Task: estimate the DFT (LDA) result for a (11-20)-oriented trigonal InAlAsSb surface in #156 (film thickness 13.0 Å).
Answer: calculated minimum direct band gap 0.732 eV